DFT results

Calculations on In2BP3 (I-4m2) ((001)-plane biaxial strain: -3.6%) with PET-OMAD-S (machine-learned potential) yield an energy relative to the unstrained cell of 22.15 meV/atom and a mean in-plane stress, positive in tension of -5.184 GPa.
With rVV10, we obtain for Sn3O4 (P21/c) (-1% uniaxial strain along [001]) an energy relative to the unstrained cell of 0.403 meV/atom and a uniaxial stress, positive in tension of -0.725 GPa.
With LDA, we obtain for dihafnium sulfide (Hf2S) (P63/mmc) (-1.2% [11-20] uniaxial strain) an energy relative to the unstrained cell of 1.645 meV/atom and a uniaxial stress, positive in tension of -2.062 GPa.
Calculations on AgAlO2 (P63/mmc) (+1.5% biaxial strain in the (11-20) plane) with CHGNet 0.3.0 (machine-learned potential) yield an energy relative to the unstrained cell of 4.062 meV/atom and a mean in-plane stress, positive in tension of 3.655 GPa.